gas-phase reaction BF3 + H2S → BF2(SH) + HF by PBE0-D3(BJ) (remark: not checked against measurements; the barrier from the reactants' complex may be much higher) => activation enthalpy at 298 K (one step, from separated reactants) 106.0 kJ/mol, activation entropy at 298 K and 1 bar (one step, from separated reactants) -143 J/(mol K)
amorphous multicomponent oxide with In, Ga and Zn cations in a mole ratio of 3:1:2, O atom (bonded to 3 In and 1 Zn; 3.01 Å from the defect) at an O vacancy holding two H (charge +2; as one H on metal and a hydroxyl; the missing O was bonded to 2 In and 1 Ga; nearest metals In at 2.1 Å, In at 2.4 Å, Ga at 2.4 Å, Ga at 3.2 Å and Zn at 3.5 Å) by r2SCAN meta-GGA (remark: not checked against measurements; a learned potential made the glass; without the cell's charged background, about 0.2 eV higher per unit of positive charge; with the core hole its sign may differ) => initial-state O 1s binding-energy shift (relative to its element's mean in the defect-free film) 0.38 eV, initial-state O 1s binding-energy shift (relative to the same atom without the defect) 0.10 eV
gas-phase dissociative ionization e⁻ + SnCl2(OEt) → SnCl2⁺ + OEt + 2 e⁻ by PBE0-D3(BJ)//ωB97X-D3(BJ) (remark: not checked against measurements; a structure keeps a stray imaginary mode) => thermochemical threshold energy at 0 K 11.08 eV
CuInP2S6-type monolayer of CuInP2Se6, in a form that is antipolar, with alternate rows of cells reversed, on the polar form's lattice by r2SCAN+rVV10 (remark: not checked against measurements) => energy relative to the polar form -19.7 meV per 10-atom cell
isolated neutral Sb–Sb atom pair, lowest electronic state found, head-on collision, vs. center-of-mass energy by scalar-relativistic ωB97M-V (remark: not checked against measurements) => distance of closest approach (at 1 eV) 2.012 Å, distance of closest approach (at 3 eV) 1.932 Å, distance of closest approach (at 10 eV) 1.766 Å, distance of closest approach (at 30 eV) 1.540 Å, distance of closest approach (at 100 eV) 1.253 Å, distance of closest approach (at 300 eV) 1.002 Å
elementary step PF<sub>2</sub>* + * → PF* + F* on Rh(111) by harmonic transition-state theory on optB88-vdW//rev-vdW-DF2 (remark: the same calculation in rev-vdW-DF2 missed its lab check on barriers) => log10 of the forward rate constant in s⁻¹ (200 °C) 4.5, log10 of the forward rate constant in s⁻¹ (300 °C) 5.9, log10 of the forward rate constant in s⁻¹ (400 °C) 7.0, log10 of the backward rate constant in s⁻¹ (300 °C, per site at unit coverages) 8.9
HfO<sub>2</sub> glass, reaction Hf-O + NH3 → Hf-NH2 + H-O of one molecule with one Hf-O bond, at one representative 2.2 Å Hf–O bond, attacked Hf coordinated by 6 O, leaving O by 4 Hf at 99°, 102° and 105° to that bond by transition-state theory on r2SCAN+rVV10 (remark: not checked against measurements; a learned potential made the glass; other bonds change too; the search is unsure in glasses with a metal; the attacked bond doesn't fully break; no tunnelling or back reaction) => log10 of the rate per bond in s⁻¹ (in equilibrium with the gas at 1 bar, 400 °C) -14.2, log10 of the rate per bond in s⁻¹ (in equilibrium with the gas at 1 bar, 900 °C) -6.0
one iodine atom incorporated on the niobium sublattice of NbSi<sub>2</sub> at 0.7 Å below the silicon-terminated (10-12) face, I shifts off the site during geometry optimization by rev-vdW-DF2 (remark: this method missed its lab check on pure metals; a host atom moved far off its site) => substitution energy (I taken from gaseous HI minus ½ H2, Nb returned to solid Nb) 0.36 eV